- Ag3 Br1 I2 (010) surface [No. 44], 6.7 Å film: MVS EA 3.43 eV
- Ag1 Ga2 Li1 S4 [No. 82]: DFT (r2SCAN) G_Hill 23.10 GPa, aggregate Young's modulus Y (VRH) 61.03 GPa, elastic stiffness constant C11 78.25 GPa, elastic stiffness constant C12 43.01 GPa, elastic stiffness constant C13 48.98 GPa, elastic stiffness constant C33 72.65 GPa
- Ag1 S2 Y1 (100) surface [No. 10], 13.0 Å film: hybrid DFT (HSE06) calculated direct band gap 3.102 eV
- Al2 In1 N4 Ti1 [No. 6]: DFT (r2SCAN) mean atomic volume 12.2 Å3/atom
- Ag2 Al2 Ga4 Mg3 (101̄0) surface [No. 164], 7.6 Å film: r²SCAN+D4 calculated band-gap energy 0.00 eV
- EuRu2As2, (101) film, about 8 Å thick, with Sb for the outermost As: PBEsol+U vacuum work function 4.57 eV
- Cd6 S1 Te5 [No. 156], As_Te (site 1 of 5), 1 in 15: DFT (r2SCAN) (remark: doubtful: the moment doesn't fit the electron count, so bands are partly filled on this k-mesh) net spin magnetic moment per cell 0.511 μ_B, largest atomic spin magnetic moment 0.084 μ_B
- ordered GaP₀.₈Sb₀.₂ [No. 8], Sb_P⁰ (site 4 of 4), 30-atom cell, from the pure elements: DFT (PBEsol) defect formation enthalpy ΔH_f 0.76 eV
- Au2 Co1 In2 [No. 156]: hybrid DFT (HSE06) largest atomic spin magnetic moment 2.015 μ_B
- Al1 Pt5 [No. 65]: MEAM (force field) G_Hill 71.24 GPa, aggregate Young's modulus Y (VRH) 197.0 GPa, ν_H 0.383, aggregate compressional wave velocity V_P 4.457 km/s, transverse wave speed c_T in a polycrystalline solid 1.942 km/s, Debye temperature (elastic) 266.6 K
- ordered CdS₀.₆Se₀.₄ [No. 5], Se_S⁰ (site 2 of 2), 30-atom cell, from the pure elements: DFT (PBEsol) defect formation enthalpy ΔH_f 0.17 eV
- Heusler MnCu₂In (110) surface, 8.6 Å film: AM05 (remark: doubtful) spin polarization ratio near the Fermi energy -20.63 %